Simulation summary

compound	space group	case	method	remark	A_iso(³¹P) [MHz]	dipolar ³¹P hyperfine coupling T (A∥ = A_iso + 2T) [MHz]
GaP (gallium monophosphide)	-	Cu(Ga), charge -1, spin 1/2, about C1 symmetry, nucleus: P with 4 Ga at 2.36 to 2.39 Å, 5.93 Å from the atom with the most spin	HSE06 hybrid DFT	the isotropic part lacks core polarization	29.5	12.5
zinc-blende InP	F-43m	vacancy of In next to interstitial H, charge -1, spin 1/2, about Cs symmetry, nucleus: P with 4 In at 2.56 to 2.57 Å, 4.06 Å from the atom with the most spin, mean of 2 alike	HSE06 hybrid DFT	the isotropic part lacks core polarization	33.2	15.9
sinoite (disilicon dinitride oxide)	-	P(Si)–Al(Si), charge +1, spin 1/2, about C1 symmetry, nucleus: P with 1 O at 1.52 Å and 3 N at 1.64 to 1.65 Å, part of the defect, 4.05 Å from the atom with the most spin	PBEsol on HSE06 geometries	the isotropic part lacks core polarization; in a test radical the isotropic part was over 25% off the all-electron value	-0.96	0.24
4H-carborundum	-	F(i)–P(Si), 4H polytype, charge +1, spin 1/2, on the quasi-cubic site of Si, about C1 symmetry, nucleus: P with 4 C at 1.77 to 1.84 Å, part of the defect, 1.77 Å from the atom with the most spin	HSE06 hybrid DFT	this charge is never the stable one; the isotropic part lacks core polarization	-27.4	-3.18
Ge (germanium)	-	P(Ge)–Bi(Ge), at the measured lattice, charge +1, spin 1/2, about Cs symmetry, nucleus: P with 3 Ge at 2.37 to 2.38 Å and 1 Bi at 2.76 Å, part of the defect and with the most spin	HSE06 hybrid DFT	this charge is never the stable one; the isotropic part lacks core polarization	494	78.8